DFT results

an isolated O⁰–Ta⁰ atom pair (lowest electronic state found, head-on collision, by centre-of-mass energy) was studied in scalar-relativistic Hartree-Fock (remark: not checked against measurements), where its minimum internuclear distance at a collision energy of 300 eV equals 0.676 Å, its minimum internuclear distance at a collision energy of 1000 eV equals 0.4757 Å and its minimum internuclear distance at a collision energy of 3000 eV equals 0.3234 Å.
vacancy-compensated Ba-doped ZrO2 in the antipolar Pbca structure, 3.12% Ba on cation sites, 1.56% V_O on O sites (clamped to the polar phase's (111) plane at 0% biaxial strain, in its own lowest orientation, one quasi-random Zr31BaO63 cell) was studied in HSE06 on r²SCAN+rVV10 geometries (remark: not checked against measurements), where its computed E_gap (counting any defect levels) equals 5.34 eV.